Calculated properties

Experimentally, Co (phase not stated) has a work function of 5 eV (typical literature value).
Q: What does LDA on rescaled PBEsol geometries give for the Co (30$\bar{3}$4) surface (space group P6$_3$/mmc) (unreconstructed, terrace ending in a close pair of planes, vicinal to (10-11), lowest-energy edge termination in PBEsol, whose least coordinated atom is Co with 7 neighbours) (remark: not checked against measurements)?
A: The E$_{vac}$ − E$_F$ is 5.11 eV.